With r²SCAN+rVV10, we obtain for orthorhombic zirconia(110) on top of cubic lead selenide (110) an interface separation energy of 0.801 J m-2, a smallest cross-interface atomic separation of 2.34 Å and an interface dipole potential of -0.512 eV.

Calculations on hexagonal magnesium(10-11) on monoclinic lutetium niobate (110) with r²SCAN+rVV10 with HSE06 band edges (remark: this method failed a lab check: a barrier's change between two metals on one substrate) yield an n-type barrier height of 0.567 eV and a p-type barrier height of 4.64 eV.

With r²SCAN, we obtain for Sc4ZrO (space group C2/c) a first-stage gravimetric Mg uptake capacity of 8.5 %.

Calculations on a film of BiW on a-ZrO2 with r²SCAN (remark: a learned potential made the glass) yield a work function Φ of the detached electrode of 4.01 eV and an ideal work of separation with unrelaxed surfaces of 0.213 J m-2.

Calculations on Cm AlGa3N4(010) [wurtzite (11-20)] on F-43m ZnS(110), fit 2 with r²SCAN+rVV10 yield an interface separation energy of 0.769 J m-2, a smallest cross-interface atomic separation of 1.99 Å and an interface dipole potential of -0.733 eV.

Calculations on PdSe2O5 (space group C2/c) with HSE yield a calculated Eg (direct) of 2.86 eV and a calculated Eg (with SOC) of 2.85 eV.

With HSE06 with spin–orbit coupling, we obtain for the aluminum arsenide–zinc selenide heterointerface, strained to In0.25Ga0.75As (110) a VBO (AlAs − ZnSe) of 0.517 eV, a calculated Eg(AlAs) of 1.92 eV and a calculated Eg(ZnSe) of 2.10 eV. Experimentally, the interface of AlAs with ZnSe has a valence band offset of 0.2 eV (in size, (001) face, Se-rich interface).

Calculations on cubic titanium nitride (100) on top of cubic neodymium nitride (100) with r²SCAN+rVV10 (remark: this method failed a lab check: work of separation) yield an interface separation energy of 1.09 J m-2.